[r2SCAN+rVV10] Hf(NMe2)4 adsorbed on fluorinated rutile SnO2(110), with 4.7 terminal F and 4.7 bridging F per nm², molecularly adsorbed at 0.78 per nm² (remark: a lower structure may have been missed; at best metastable, as a reacted form is lower in r2SCAN+rVV10): shortest bond from adsorbate Hf to surface F = 2.12 angstrom, largest change in Hf-N bond length on adsorption = 0.236 angstrom, largest change in C-H bond length on adsorption = -0.013 angstrom, largest change in C-N bond length on adsorption = -0.011 angstrom